{"formula": "gaseous La(NMe2)2(OH)⁻", "case": "doublet, anion of: bis(dimethylamido)(hydroxo)lanthanum", "xc": "ωB97X-D3(BJ)", "central atom–ligand distance d(La–N) [angstrom]": 2.348, "lanthanum–oxygen distance [angstrom]": 2.224, "N–La–N interatomic angle [°]": 105, "narrowest N–La–O angle [°]": 109, "largest N–La–O bond angle [°]": 111}